Task: estimate the r2SCAN+rVV10 result for the 197Au Mössbauer effect in rhombohedral AuI6InK2 [R3, rhombohedral].
Answer: electric quadrupole splitting at the gold nucleus 4.54 mm/s, main component Vzz of the EFG tensor at Au 42.8 ×10²¹ V/m² and ηQ(Au) 0.00

Q: What does DFT (r2SCAN) give for the 193Ir Mössbauer spectrum of Sr8Rh3IrO16 [I-4]?
A: The electric quadrupole splitting at the iridium nucleus is 2.82 mm/s, the main component Vzz of the EFG tensor at Ir is 18.3 ×10²¹ V/m² and the ηQ(Ir) is 0.00.

Q: What does DFT (r2SCAN) give for the 197Au Mössbauer spectrum of Ba6AuZn5 [Cmmm]?
A: The electric quadrupole splitting at the gold nucleus is -0.57 mm/s, the main component Vzz of the EFG tensor at Au is -5.38 ×10²¹ V/m² and the ηQ(Au) is 0.18.

Task: estimate the DFT (r2SCAN) result for the 197Au Mössbauer effect in tetragonal Au2NiZn5 [I4/mmm, tetragonal].
Answer: electric quadrupole splitting at the gold nucleus -0.08 mm/s

Q: What does DFT (r2SCAN) give for the 193Ir Mössbauer effect in orthorhombic CoIrRu4 [Amm2, orthorhombic]?
A: The electric quadrupole splitting at the iridium nucleus is -0.02 mm/s.

Q: What does DFT (r2SCAN) give for the 193Ir Mössbauer spectrum of Sc2RhIrGa4 [Amm2]?
A: The electric quadrupole splitting at the iridium nucleus is 2.00 mm/s, the main component Vzz of the EFG tensor at Ir is 12.4 ×10²¹ V/m² and the ηQ(Ir) is 0.51.

Task: estimate the DFT (r2SCAN) result for the 193Ir Mössbauer effect in orthorhombic Ir2SrZn5 [Immm, orthorhombic].
Answer: electric quadrupole splitting at the iridium nucleus 0.99 mm/s, main component Vzz of the EFG tensor at Ir 6.15 ×10²¹ V/m² and ηQ(Ir) 0.51

Task: estimate the DFT (r2SCAN) result for the 193Ir Mössbauer spectrum of SrIrPdSn2 [P4/nmm].
Answer: electric quadrupole splitting at the iridium nucleus -0.30 mm/s, main component Vzz of the EFG tensor at Ir -1.98 ×10²¹ V/m² and ηQ(Ir) 0.00

Task: estimate the DFT (r2SCAN) result for the 193Ir Mössbauer effect in monoclinic CoIrS4 [P21/c, monoclinic].
Answer: electric quadrupole splitting at the iridium nucleus -1.04 mm/s, main component Vzz of the EFG tensor at Ir -6.48 ×10²¹ V/m² and ηQ(Ir) 0.46

Q: What does DFT (r2SCAN) give for the 197Au Mössbauer effect in orthorhombic Au2PtY5 [Pbam, orthorhombic]?
A: The electric quadrupole splitting at the gold nucleus is -3.40 mm/s, the main component Vzz of the EFG tensor at Au is -28.9 ×10²¹ V/m² and the ηQ(Au) is 0.83.

Q: What does DFT (r2SCAN) give for the 197Au Mössbauer effect in tetragonal AuLa3Ru2 [P4/mmm, tetragonal]?
A: The electric quadrupole splitting at the gold nucleus is 0.22 mm/s, the main component Vzz of the EFG tensor at Au is 2.08 ×10²¹ V/m² and the ηQ(Au) is 0.00.

Q: What does DFT (r2SCAN) give for the 193Ir Mössbauer effect in rhombohedral Cl6IrLi2Na [R3, rhombohedral]?
A: The electric quadrupole splitting at the iridium nucleus is 0.05 mm/s, the main component Vzz of the EFG tensor at Ir is 0.35 ×10²¹ V/m² and the ηQ(Ir) is 0.00.

Q: What does DFT (r2SCAN) give for the 193Ir Mössbauer effect in tetragonal InIrMgTi [P4mm, tetragonal]?
A: The electric quadrupole splitting at the iridium nucleus is 0.44 mm/s, the main component Vzz of the EFG tensor at Ir is 2.88 ×10²¹ V/m² and the ηQ(Ir) is 0.00.

Q: What does DFT (r2SCAN) give for the 197Au Mössbauer effect in monoclinic AuHf2Pd6 [C2/m, monoclinic]?
A: The electric quadrupole splitting at the gold nucleus is -2.59 mm/s, the main component Vzz of the EFG tensor at Au is -24.2 ×10²¹ V/m² and the ηQ(Au) is 0.19.

Q: What does DFT (r2SCAN) give for the 193Ir Mössbauer effect in rhombohedral Ga4IrRh2Y [R-3m, rhombohedral]?
A: The electric quadrupole splitting at the iridium nucleus is -0.41 mm/s, the main component Vzz of the EFG tensor at Ir is -2.66 ×10²¹ V/m² and the ηQ(Ir) is 0.00.

Task: estimate the r2SCAN+rVV10 result for the 197Au Mössbauer effect in tetragonal AuCuGa2Te4 [I-42m, tetragonal].
Answer: electric quadrupole splitting at the gold nucleus -0.14 mm/s, main component Vzz of the EFG tensor at Au -1.31 ×10²¹ V/m² and ηQ(Au) 0.00